Calculations on Os replacing Hf in m-hafnium dioxide (charge +3, spin 1/2, about C1 symmetry) with HSE06 yield a summed spin population Σρ(Hf) of 0.01 electrons, a summed spin population Σρ(O) of 0.32 electrons and a summed spin population Σρ(Os) of 0.67 electrons.